DFT results

spin-polarised G0W0 from r2SCAN+U run on Pd3CuO4 (space group Pmna, #53), start: r²SCAN+U finished: r²SCAN+U-based G₀W₀ offset of the lowest unoccupied d level above the conduction band edge = 0.00 eV
spin-polarised G0W0 from r2SCAN+U run on Pd3NiO6 (space group Pbam, #55), start: r²SCAN+U finished: r²SCAN+U-based G₀W₀ offset of the lowest unoccupied d level above the conduction band edge = 0.00 eV